DFT results

amorphous SiO$_{2}$ with 4.1 OH/nm², reaction OH* + triazole → C2H2N3* + H2O (triazole = 1,2,4-triazole), cell footprint 1.45 nm², gas pressure set to 10 Pa by transition-state theory on rev-vdW-DF2//r²SCAN+rVV10 (remark: this method missed its lab check on sticking probabilities; one patch of a glass that a learned potential made; the slab has a lower form) => log10 of the net turnover frequency in s⁻¹ at 150 °C, neglecting competing reactions -5.0, log10 of the net turnover frequency in s⁻¹ at 250 °C, neglecting competing reactions -4.1, log10 of the net turnover frequency in s⁻¹ at 350 °C, neglecting competing reactions -3.7, log10 of the net turnover frequency in s⁻¹ at 450 °C, neglecting competing reactions -3.4
amorphous Si3N4 with 4.3 NH2 and 4.3 NH per nm², reaction Mo(CO)6 → MoC6O6(NH2)* (in which the surface's Si-N bond parts, with what it took from the surface in brackets) at a full inhibitor layer of HCOOH (bound by HCOOH + NH2* → CHO2* + NH3; 4.3 per nm²), less one molecule per cell,, 1.16 nm² cell, gas at 10 Pa by transition-state theory on optB88-vdW//r²SCAN+rVV10 (remark: not checked against measurements; an unconfirmed saddle; its edge-sharing tetrahedra may be unusually reactive; one patch of a glass that a learned potential made; the slab has a lower form; with estimated vibrations) => log10 of the net turnover frequency in s⁻¹ at 150 °C, neglecting competing reactions -10.0, log10 of the net turnover frequency in s⁻¹ at 250 °C, neglecting competing reactions -8.5, log10 of the net turnover frequency in s⁻¹ at 350 °C, neglecting competing reactions -7.5